DFT results

- argon–lanthanum neutral-atom pair in isolation, lowest-energy spin-unrestricted solution found: scalar-relativistic r2SCAN net number of unpaired spins (0.8 Å apart) 1, net number of unpaired spins (0.9 Å apart) 1, net number of unpaired spins (1 Å apart) 3, net number of unpaired spins (1.1 Å apart) 5, net number of unpaired spins (1.2 Å apart) 5, net number of unpaired spins (1.3 Å apart) 3
- an isolated pair of neutral Na and Rb atoms, lowest electronic state found, spin-unrestricted: scalar-relativistic r2SCAN net number of unpaired spins (1.1 Å apart) 0.00, net number of unpaired spins (1.2 Å apart) 0.00, net number of unpaired spins (1.3 Å apart) 0.00, net number of unpaired spins (1.4 Å apart) 0.00, net number of unpaired spins (1.5 Å apart) 0.00, net number of unpaired spins (1.6 Å apart) 0.00
- technetium–tantalum neutral-atom pair in isolation, lowest-energy spin-unrestricted solution found: scalar-relativistic r2SCAN net number of unpaired spins (0.35 Å apart) 0.00, net number of unpaired spins (0.4 Å apart) 2, net number of unpaired spins (0.45 Å apart) 2, net number of unpaired spins (0.5 Å apart) 2, net number of unpaired spins (0.6 Å apart) 2, net number of unpaired spins (0.7 Å apart) 2
- an isolated pair of neutral S and Mn atoms, lowest electronic state found, spin-unrestricted: scalar-relativistic r2SCAN net number of unpaired spins (0.2 Å apart) 1, net number of unpaired spins (0.25 Å apart) 1, net number of unpaired spins (0.3 Å apart) 1, net number of unpaired spins (0.35 Å apart) 1, net number of unpaired spins (0.4 Å apart) 3, net number of unpaired spins (0.45 Å apart) 3
- krypton–iridium neutral-atom pair in isolation, lowest-energy spin-unrestricted solution found: scalar-relativistic ωB97M-V (remark: unlike r2SCAN's) net number of unpaired spins (0.35 Å apart) 1, net number of unpaired spins (2.4 Å apart) 1
- cobalt–palladium neutral-atom pair in isolation, lowest-energy spin-unrestricted solution found: scalar-relativistic r2SCAN net number of unpaired spins (0.7 Å apart) 3, net number of unpaired spins (0.8 Å apart) 3, net number of unpaired spins (0.9 Å apart) 3, net number of unpaired spins (1 Å apart) 3, net number of unpaired spins (1.1 Å apart) 3, net number of unpaired spins (1.2 Å apart) 3
- carbon–lead neutral-atom pair in isolation, lowest-energy spin-unrestricted solution found: scalar-relativistic r2SCAN net number of unpaired spins (1.1 Å apart) 0.00, net number of unpaired spins (1.2 Å apart) 0.00, net number of unpaired spins (1.3 Å apart) 0.00, net number of unpaired spins (1.4 Å apart) 0.00, net number of unpaired spins (1.5 Å apart) 0.00, net number of unpaired spins (1.6 Å apart) 0.00
- gallium–iridium neutral-atom pair in isolation, lowest-energy spin-unrestricted solution found: scalar-relativistic r2SCAN net number of unpaired spins (0.35 Å apart) 2, net number of unpaired spins (0.4 Å apart) 2, net number of unpaired spins (0.45 Å apart) 2, net number of unpaired spins (0.5 Å apart) 0.00, net number of unpaired spins (0.6 Å apart) 0.00, net number of unpaired spins (0.7 Å apart) 0.00
- homonuclear pair of neutral nickel atoms in isolation, lowest-energy spin-unrestricted solution found: scalar-relativistic CCSD(T) (remark: unlike r2SCAN's) net number of unpaired spins (1.2 Å apart) 0.00, net number of unpaired spins (1.3 Å apart) 0.00
- helium–antimony neutral-atom pair in isolation, lowest-energy spin-unrestricted solution found: scalar-relativistic r2SCAN net number of unpaired spins (1.4 Å apart) 1, net number of unpaired spins (1.5 Å apart) 1, net number of unpaired spins (1.6 Å apart) 1, net number of unpaired spins (1.8 Å apart) 1, net number of unpaired spins (2 Å apart) 3, net number of unpaired spins (2.2 Å apart) 3
- sulfur–chromium neutral-atom pair in isolation, lowest-energy spin-unrestricted solution found: scalar-relativistic Hartree-Fock (remark: unlike r2SCAN's) net number of unpaired spins (0.4 Å apart) 0.00, net number of unpaired spins (1 Å apart) 6, net number of unpaired spins (1.1 Å apart) 6, net number of unpaired spins (1.2 Å apart) 6, net number of unpaired spins (1.3 Å apart) 4
- yttrium–tantalum neutral-atom pair in isolation, lowest-energy spin-unrestricted solution found: scalar-relativistic CCSD(T) (remark: unlike r2SCAN's) net number of unpaired spins (0.9 Å apart) 0.00, net number of unpaired spins (1.4 Å apart) 2, net number of unpaired spins (1.5 Å apart) 2, net number of unpaired spins (1.6 Å apart) 2, net number of unpaired spins (1.8 Å apart) 2
- an isolated pair of neutral Ge and Cd atoms, lowest electronic state found, spin-unrestricted: scalar-relativistic r2SCAN (remark: the basis may hold a barely bound electron too tightly; spin-contaminated, so the true ground state's may differ) net number of unpaired spins (0.35 Å apart) 0.00
- gallium–tin neutral-atom pair in isolation, lowest-energy spin-unrestricted solution found: scalar-relativistic r2SCAN net number of unpaired spins (1.4 Å apart) 1, net number of unpaired spins (1.5 Å apart) 1, net number of unpaired spins (1.6 Å apart) 1, net number of unpaired spins (1.8 Å apart) 1, net number of unpaired spins (2 Å apart) 1, net number of unpaired spins (2.2 Å apart) 3
- an isolated pair of neutral Rh and Au atoms, lowest electronic state found, spin-unrestricted: scalar-relativistic MP2 (remark: unlike r2SCAN's) net number of unpaired spins (1.5 Å apart) 0.00, net number of unpaired spins (1.6 Å apart) 0.00
- an isolated pair of neutral Br and La atoms, lowest electronic state found, spin-unrestricted: scalar-relativistic LDA (remark: unlike r2SCAN's) net number of unpaired spins (0.35 Å apart) 0.00, net number of unpaired spins (0.45 Å apart) 0.00, net number of unpaired spins (1.3 Å apart) 2, net number of unpaired spins (1.6 Å apart) 0.00, net number of unpaired spins (1.8 Å apart) 0.00, net number of unpaired spins (2 Å apart) 0.00
- niobium–indium neutral-atom pair in isolation, lowest-energy spin-unrestricted solution found: scalar-relativistic CCSD(T) (remark: unlike r2SCAN's) net number of unpaired spins (0.4 Å apart) 2, net number of unpaired spins (0.45 Å apart) 2, net number of unpaired spins (1.6 Å apart) 2
- titanium–lutetium neutral-atom pair in isolation, lowest-energy spin-unrestricted solution found: scalar-relativistic Hartree-Fock (remark: unlike r2SCAN's) net number of unpaired spins (1.6 Å apart) 5
- an isolated pair of neutral Sc and W atoms, lowest electronic state found, spin-unrestricted: scalar-relativistic MP2 (remark: less sure, as one determinant describes the pair poorly; unlike r2SCAN's) net number of unpaired spins (1.8 Å apart) 1, net number of unpaired spins (2 Å apart) 1
- nitrogen–platinum neutral-atom pair in isolation, lowest-energy spin-unrestricted solution found: scalar-relativistic r2SCAN net number of unpaired spins (0.5 Å apart) 3, net number of unpaired spins (0.6 Å apart) 3, net number of unpaired spins (0.7 Å apart) 1, net number of unpaired spins (0.8 Å apart) 1, net number of unpaired spins (0.9 Å apart) 1, net number of unpaired spins (1 Å apart) 1
- xenon–rhenium neutral-atom pair in isolation, lowest-energy spin-unrestricted solution found: scalar-relativistic r2SCAN net number of unpaired spins (0.4 Å apart) 1, net number of unpaired spins (0.45 Å apart) 1, net number of unpaired spins (0.5 Å apart) 1, net number of unpaired spins (0.6 Å apart) 1, net number of unpaired spins (0.7 Å apart) 3, net number of unpaired spins (0.8 Å apart) 1
- an isolated pair of neutral Zn and Bi atoms, lowest electronic state found, spin-unrestricted: scalar-relativistic r2SCAN net number of unpaired spins (2.6 Å apart) 3, net number of unpaired spins (2.8 Å apart) 3
- argon–indium neutral-atom pair in isolation, lowest-energy spin-unrestricted solution found: scalar-relativistic r2SCAN net number of unpaired spins (1.2 Å apart) 1, net number of unpaired spins (1.3 Å apart) 1, net number of unpaired spins (1.4 Å apart) 1, net number of unpaired spins (1.5 Å apart) 1, net number of unpaired spins (1.6 Å apart) 1, net number of unpaired spins (1.8 Å apart) 1
- aluminum–selenium neutral-atom pair in isolation, lowest-energy spin-unrestricted solution found: scalar-relativistic r2SCAN net number of unpaired spins (0.2 Å apart) 3, net number of unpaired spins (0.25 Å apart) 3, net number of unpaired spins (0.3 Å apart) 3, net number of unpaired spins (0.35 Å apart) 3, net number of unpaired spins (0.4 Å apart) 1, net number of unpaired spins (0.45 Å apart) 1
- rhenium–mercury neutral-atom pair in isolation, lowest-energy spin-unrestricted solution found: scalar-relativistic MP2 (remark: less sure, as one determinant describes the pair poorly; unlike r2SCAN's) net number of unpaired spins (1.8 Å apart) 5
- chromium–rubidium neutral-atom pair in isolation, lowest-energy spin-unrestricted solution found: scalar-relativistic ωB97M-V (remark: unlike r2SCAN's) net number of unpaired spins (0.35 Å apart) 1, net number of unpaired spins (1.5 Å apart) 3
- an isolated pair of neutral H and Ge atoms, lowest electronic state found, spin-unrestricted: scalar-relativistic ωB97M-V (remark: unlike r2SCAN's) net number of unpaired spins (0.6 Å apart) 1
- boron–cesium neutral-atom pair in isolation, lowest-energy spin-unrestricted solution found: scalar-relativistic ωB97M-V (remark: unlike r2SCAN's) net number of unpaired spins (0.8 Å apart) 0.00
- rubidium–rhenium neutral-atom pair in isolation, lowest-energy spin-unrestricted solution found: scalar-relativistic r2SCAN net number of unpaired spins (1.4 Å apart) 2, net number of unpaired spins (1.5 Å apart) 2, net number of unpaired spins (2 Å apart) 2, net number of unpaired spins (2.2 Å apart) 4, net number of unpaired spins (2.4 Å apart) 4, net number of unpaired spins (2.6 Å apart) 4
- niobium–lanthanum neutral-atom pair in isolation, lowest-energy spin-unrestricted solution found: scalar-relativistic ωB97M-V (remark: unlike r2SCAN's) net number of unpaired spins (1.2 Å apart) 0.00, net number of unpaired spins (1.4 Å apart) 2, net number of unpaired spins (1.5 Å apart) 2, net number of unpaired spins (1.6 Å apart) 2, net number of unpaired spins (1.8 Å apart) 2, net number of unpaired spins (2 Å apart) 2
- an isolated pair of neutral Hg and Bi atoms, lowest electronic state found, spin-unrestricted: scalar-relativistic PBE0 (remark: unlike r2SCAN's) net number of unpaired spins (2.4 Å apart) 1
- carbon–rhodium neutral-atom pair in isolation, lowest-energy spin-unrestricted solution found: scalar-relativistic Hartree-Fock (remark: unlike r2SCAN's) net number of unpaired spins (0.2 Å apart) 3